Compound & Symmetry & Case & Functional & Result \\
\hline
Hf$_2$Pt$_2$S$_{10}$V & No. 164 & - & MACE-MPA-0+D3(BJ) (machine-learned potential) & bulk modulus 45 GPa \\
Au$_3$V & No. 221 & - & SOGGA & density of states within about 0.2 eV of the Fermi level 0.890 states/eV per atom; mean Fermi velocity 2.834 10⁵ m/s; spin polarisation near the Fermi level 38.76 %; largest spin moment on one atom 2.458 μB \\
BrISn & No. 62 & +1.5% biaxial strain parallel to (001), zero out-of-plane strain & r²SCAN+rVV10 & hole mass (harmonic mean over directions) 0.624 m_e; energy relative to the unstrained cell 1.711 meV/atom; mean in-plane stress, positive in tension 0.512 GPa \\
Li$_3$O$_4$U & No. 13 & - & mBEEF & largest spin moment on one atom 1.085 μB \\